Calculated properties

We ran HSE06 on N on O's site with added H near the interface of amorphous SiO2 on amorphous InGaZnO4 (1.1 Å into the amorphous InGaZnO4 from interface 2) (remark: one site in one model; the passivant doesn't stay bonded at the defect; includes a wider rearrangement of the stack; an unsure charge correction; this method missed its lab check) and found that its E(+6/0) − EV, with EV of amorphous InGaZnO₄ is 1.46 eV.